Simulation summary

* Fe3SiY2 (P6_3/mmc), Gd(Y), 1 in 12: GGA-PBEsol a-axis lattice constant 5.096 Å, unit cell dimension c 8.145 Å, average of the 16 shortest interatomic distances from the doping site 3.000 Å, relative variation of the volume per atom 0.014 %
* InGa4Bi (P6/mmm), (11-20) surface, 4.7 Å film: PBEsol+D3 vacuum work function 4.35 eV
* In7Ir3 (Im-3m), V(Ir)^{×}, 40-atom cell, Ir-rich: GGA-PBEsol (remark: doubtful) energy of formation 0.50 eV
* C2N2Ti5V3 (Cm), (0 1 0)-oriented surface, 10.2 Å film: r²SCAN+rVV10 net magnetic moment μ 0.26 μB/atom
* AuCoS2 (P2/c), (010) surface, 16.6 Å film: GGA-PBEsol vacuum work function 5.07 eV
* LaGa6Al (P4/mmm), neutral Al vacancy, 32-atom cell: GGA-PBEsol density of states within about 0.4 eV of the Fermi energy 0.370 states/eV per atom
* In2SnGeTe4 (P2/m), Sb substituting for Ge, 1 in 4: PET-OMat-S (machine-learned potential) substitution energy E_sub -0.04 eV
* Ag8Ti5V (Cmmm): r²SCAN (remark: not the ground state; doubtful) V/N 16.9 Å³ per atom
* Al2SiTe (I-42d): HISS (remark: doubtful) effective mass of electrons 0.33 mₑ
* AuBa2BrO2 (R-3m), (11-20)-oriented surface, 6.4 Å film: HSE surface formation energy 0.47 J/m^2
* AuBaScSe3 (Cmcm), Sr(Ba), 1 in 6: r²SCAN a-axis lattice constant 4.126 Å, cell parameter along the b axis 14.02 Å, unit cell dimension c 10.48 Å, average of the 10 shortest interatomic distances from the doping site 3.384 Å, relative variation of the volume per atom -0.801 %
* Ga4In2SeTe5 (Cm): LDA calculated energy gap 0.71 eV
* Ba5Bi5Ga2 (C2/m), (1 1 0)-oriented surface, 13.4 Å film: r²SCAN density of states within about 0.2 eV of the Fermi energy 0.367 states/eV per atom
* Hf2Si (I4/mcm), Ru(Hf), 1 in 16: HSE density of states within about 0.4 eV of the Fermi energy 0.381 states/eV per atom
* MnNi4Si6 (I-42m): MACE-MPA-0 (machine-learned potential) enthalpy of formation -0.27 eV atom⁻¹
* Ag2Ti (P6/mmm), In(Ag), 1 in 18: AM05 density of states within about 0.4 eV of the Fermi energy 0.734 states/eV per atom
* AgLuTe2 (P-42_1m), (1 0 0)-oriented surface, 3.4 Å film: HSE calculated E_g^dir 1.754 eV
* AsCrTi (P-62m), (10-10)-oriented surface, 5.7 Å film: GGA-PBEsol surface formation energy 2.27 J/m^2
* C2TaZr2 (C2/c), V(C)^{×}, 30-atom cell, from the pure elements: HSE (remark: doubtful: it includes the strain energy of another functional's geometry) energy of formation 2.74 eV
* Zr3IrNi2Zn3 (P-62m): r²SCAN density of states within about 0.4 eV of the Fermi energy 0.673 states/eV per atom
* Ag4Hg2I4SSe (Cm): GGA-PBEsol polycrystalline shear wave velocity 1.036 km/s, elastic Debye temperature θ_D 111.2 K
* InLaSr (P6_3/mmc), (11-20)-oriented surface, 11.2 Å film: GGA-PBEsol vacuum work function 3.16 eV
* Ca2Se4Sn (Cmmm): N12-SX (remark: doubtful) calculated largest energy gap near the Fermi level 1.241 eV
* HMg2N (Fd-3m): HSE theoretical density 2.391 g/cc, ⟨d_NN⟩ 2.163 Å, a-axis lattice constant 8.908 Å, mean nearest-neighbour (NN) distance of hydrogen for a coordination number of 6 2.384 Å